Computed values

Q: What does transition-state theory on r²SCAN+rVV10 give for (cyclopentadienyl)tris(dimethylamido)hafnium adsorbed on a full inhibitor layer of thiophene (bound by thiophene → C4H4S*; 2.5 per nm²), less one molecule per cell, on Ru (0001), bare (1.57 nm² cell) (remark: not checked against measurements; with estimated vibrations)?
A: The Arrhenius Ea for molecular desorption at 250 °C is 1.37 eV, the log10 of the attempt frequency for molecular desorption in s⁻¹ at 250 °C is 23.9, the log10 of the first-order rate constant for molecular desorption in s⁻¹ at 150 °C is 7.5, the log10 of the first-order rate constant for molecular desorption in s⁻¹ at 250 °C is 10.7 and the log10 of the first-order rate constant for molecular desorption in s⁻¹ at 350 °C is 12.8.

Task: estimate the transition-state theory on r²SCAN+rVV10 result for the reaction Ru(tmm)(CO)3 → Ru(tmm)(CO)2* + CO (Ru(tmm)(CO)3 = tricarbonyl(trimethylenemethane)ruthenium) at a full inhibitor layer of aniline (bound by aniline → C6H6N* + H*; 1.4 per nm²) on a-SiO2 in the dried state (surface concentration of free OH: 1.4/nm²) with Si sites that are strained and exposed (1.45 nm² cell, gas at 10 Pa) (remark: not checked against measurements; an unconfirmed saddle; one patch of a glass that a learned potential made; the slab has a lower form; with estimated vibrations).
Answer: lg(A/s⁻¹) for the forward reaction of the adsorbed reactant, T = 250 °C 12.6 and lg(k/s⁻¹) for the reaction starting from the adsorbed state, 250 °C -4.4

Q: What does rev-vdW-DF2//r²SCAN+rVV10 give for the reaction N-AlMeCl* + NH3 → N-AlCl(NH2)* + CH4 (co-reactant's ligand exchange; following N-H* + AlMe2Cl → N-AlMeCl* + CH4; the grafted Al is bonded to one N and two NH2 of the surface) on β-Si3N4(0001) with 6.0 NH2 and 6.0 NH per nm² (1.50 nm² cell) (remark: not checked against measurements)?
A: The precursor-state adsorption energy before reaction (negative = bound) is -0.37 eV, the reaction energy after desorption of the gaseous product, relative to the separated reactants is -0.98 eV, the energy change from separated reactants to products still adsorbed on the surface is -1.13 eV and the desorption energy of the gaseous product is 0.15 eV.

Q: What does scalar-relativistic r²SCAN give for an isolated pair of neutral K and Zn atoms (lowest electronic state found, head-on collision, by centre-of-mass energy) (remark: not checked against measurements)?
A: The minimum internuclear distance at a collision energy of 1000 eV is 0.513 Å and the minimum internuclear distance at a collision energy of 3000 eV is 0.3426 Å.

Q: What does DFT (PBEsol) give for HfO2 (polar orthorhombic Pca2₁) doped with La on 6.25% of the cation sublattice and charge-balanced by vacancies on 1.56% of O sites (stress-free, one quasi-random Hf30La2O63 cell, uniform polarization reversal with the polar and spacer layers swapping roles) (remark: not checked against measurements)?
A: The energy of the switched state relative to the initial state, with the dopant sites unchanged is 27.7 meV per formula unit and the c-axis spontaneous polarization, half the polarization change on switching is 47.2 μC/cm².

Task: estimate the DLPNO-CCSD(T)/CBS//B3LYP-D4 plus ωB97M-V/SMD solvation result for aqueous Ge-O scission with F⁻ as the etching species (GeH2(SiH3)-OH cluster for SiGe) (3 further explicit waters, etchant at 1 mol/L, associative path) (remark: this method missed its lab check; the change with temperature is unreliable; rough, as its top isn't a saddle).
Answer: log₁₀(k_TST/s⁻¹) per bond (80 °C, [etchant] = 1 M) -2.0

Q: What does r²SCAN ΔSCF give for a Zn atom (with a share of the trapped electrons; neighbours O at 1.92, 2.01 and 2.09 Å; nearest metal In at 2.65 Å; 4.87 Å from the defect) at interstitial H (charge -1; as a hydroxyl; nearest metals In at 2.6 Å, In at 2.8 Å, Zn at 2.8 Å, In at 2.9 Å and Zn at 3.0 Å) in amorphous indium gallium zinc oxide with an atomic ratio of In:Ga:Zn = 4:2:3 (remark: not checked against measurements; a learned potential made the glass; it may ionize in a larger cell; metals trap two of the electrons, and in HSE06 such forms are almost never as stable as charge +1; without the cell's charged background, about 0.2 eV higher per unit of positive charge)?
A: The ΔBE(Zn 2p) relative to the Zn mean in the defect-free film is -0.18 eV.

Task: estimate the r²SCAN+rVV10 result for the reaction Zn* + iPrOH(g) → Zn(OiPr)* + H* (on O) at a top Zn atom (originally bonded to 3 O) on clean w-ZnO(10-10) (1.34 nm² cell) (remark: not checked against measurements).
Answer: reaction energy for uptake of the ligand -1.49 eV

Task: estimate the HSE06 ΔSCF on r²SCAN+rVV10 geometries result for a surface Si atom (bonded to 3 Si, and to Br of the adsorbate; 0.2 Å below the adsorbate-free surface's top heavy atom) beside reacted TiBr4 (split into Br3Ti (on Si) and Br (on Si)) on clean (100) surface of silicon with p(2×2) ordering of buckled dimers (coverage 0.85 per nm²) (remark: its lab check passed, but had no case like this; other products may be lower).
Answer: Si 2p3/2 XPS binding energy referred to the vacuum level of the surface before adsorption and calibrated to a single measured peak 104.86 eV and Si 2p3/2 CLS relative to the substrate component 0.57 eV

Task: estimate the HSE06 hybrid DFT result for As on Si's site next to interstitial O in 4H-SiC (P63mc) (4H polytype, charge 0, spin 1/2, on the quasi-cubic site of Si, about C1 symmetry, nucleus: C with 4 Si at 1.86 to 1.88 Å, 1.86 Å from the atom with the most spin) (remark: this charge is never the stable one; probably depends on the cell's size; rough, as it's sensitive to the k-mesh).
Answer: isotropic HFCC for ¹³C 46.9 MHz and ¹³C anisotropic hyperfine parameter b (A∥ = a + 2b) 0.25 MHz

Q: What does r2SCAN meta-GGA give for an O atom (bonded to 2 In and 2 Zn; 3.56 Å from the defect) at interstitial H (charge -1; as a hydroxyl; nearest metals Ga at 2.5 Å, In at 2.6 Å, In at 2.8 Å, In at 2.8 Å and In at 3.1 Å) in low-density amorphous structure of InGaZnO4 at 5.24 grams per cubic centimetre (remark: not checked against measurements; a learned potential made the glass; metals trap two of the electrons, and in HSE06 such forms are almost never as stable as charge +1; without the cell's charged background, about 0.2 eV higher per unit of positive charge; with the core hole its sign may differ)?
A: The initial-state oxygen 1s core-electron binding energy minus its mean value in the film without defects is -0.36 eV and the initial-state oxygen 1s core-electron binding energy minus that of the same atom without the defect is 0.01 eV.

Q: What does r2SCAN meta-GGA give for the Si impurity in a Σ3 [1-10](112) symmetric tilt boundary of FCC Al (1.28 solute atoms per nm²) (remark: this method missed its lab check)?
A: The strongest-binding-site segregation energy, relative to the most stable site in bulk Al (negative if bound) is -0.22 eV.

Task: estimate the r²SCAN with semicore states result for a Ga atom (bonded to 4 O at 1.79 to 1.89 Å) in amorphous indium gallium zinc oxide with an atomic ratio of In:Ga:Zn = 1:3:6 (defect-free, quenched sample 1) (remark: such values missed their lab check; a learned potential made the glass).
Answer: nuclear quadrupole coupling constant C_Q of ⁷¹Ga 17.3 MHz

Task: estimate the scalar-relativistic r²SCAN result for the Ge + Os system (two neutral atoms in free space) (lowest electronic state found, relative to the separate atoms) (remark: not checked against measurements; lacks spin-orbit coupling, which matters here).
Answer: interaction energy at a separation of 1.6 Å 7.570 eV, interaction energy at a separation of 1.8 Å -0.441 eV and interaction energy at a separation of 2 Å -3.409 eV

Task: estimate the transition-state theory on rev-vdW-DF2//r²SCAN+rVV10 result for the reaction O-H* + Hf(MeCp)2Me2 → O-Hf(MeCp)Me2* + MeCpH (Hf(MeCp)2Me2 = dimethylbis(methylcyclopentadienyl)hafnium) at a full inhibitor layer of aniline (bound by aniline + OH* → C6H6N* + H2O; 4.2 per nm²) on a-HfO2 (6.7 OH/nm²) (1.19 nm² cell, gas at 10 Pa) (remark: not checked against measurements; crowded by its periodic images; from a constrained structure, not a true saddle; one patch of a glass that a learned potential made; the final products' energy is unknown; with estimated vibrations).
Answer: log10(net TOF / s⁻¹) at 150 °C, without competing reactions -74.1, log10(net TOF / s⁻¹) at 250 °C, without competing reactions -60.5 and log10(net TOF / s⁻¹) at 350 °C, without competing reactions -51.2

Q: What does r2SCAN meta-GGA give for wurtzite Al0.67Sc0.33N with Gd on 12.5% of the cation sites (stress-free, one quasi-random Al26Sc16Gd6N48 cell, lowest unconstrained path found for polarization reversal in 48 formula units) (remark: not checked against measurements)?
A: The polarization reversal barrier is 53.3 meV per formula unit.